DFT results

ordered Sn0.625Ge0.125Si0.25 [I-42m] by PET-OMat-S (machine-learned potential) -> formation energy 0.11 eV/atom
(110) thortveitite-type indium disilicate surface, 10.4 Å film by HSE06@PBE -> EA 4.59 eV
ordered SnS1.5Se0.5 [Ima2], point defect Al(Sn) (next to 5 S and 1 Se), 1 in 8 by LAK (remark: doubtful: it includes the strain energy of another functional's geometry) -> ΔE_sub -0.33 eV
Al2Mg [P-3m1], neutral point defect Vac(Mg), 27-atom cell by r2SCAN -> DOS near EF (about ±0.4 eV) 0.361 states/eV per atom